1. monoclinic La2MoO6 (P2_1/c, #14), Vac_O^× center (site 3 of 3), relative to the pure elements, supercell of 36 atoms: HSE (remark: doubtful: two programs disagree under PBEsol) energy of formation 3.53 eV
2. rhombohedral Ti2GaC (R3m, #160): LDA D(E) averaged from about 0.4 eV below to about 0.4 eV above EF 0.432 states/eV per atom
3. tetragonal Ba2Ca2As2O (I4/mmm, #139), S_As center, 1 out of 10: optB88-vdW (remark: doubtful: it includes the strain energy of another functional's geometry) substitution energy -1.11 eV
4. NbSn2S6, sheet: r²SCAN a-axis length 6.363 Å, thickness between the outermost atoms 2.852 Å
5. monoclinic Sc8Ag3AuHg2Al2 (Cm, #8): GGA-PBEsol average volume per atom 19.7 Å³ per atom
6. Ba3MnGe2O8 (P-3m1), neutral Mn-on-Ge antisite, 28-atom cell: GGA-PBEsol net spin magnetic moment per cell 13 Bohr magnetons, maximum local spin moment 3.575 Bohr magnetons
7. CaF2-type platinum dialuminide, vanadium incorporated on the Pt sublattice, 1 out of 8: r²SCAN substitution energy 4.63 eV
8. orthorhombic RuRhAl4 (Cmmm, #65): r²SCAN theoretical density 6.243 g/cm³, average nearest-neighbor distance ⟨dNN⟩ 2.594 Å, Ru–neighbour distance averaged over the 14 closest atoms 2.788 Å, Rh–neighbour distance averaged over the 14 closest atoms 2.792 Å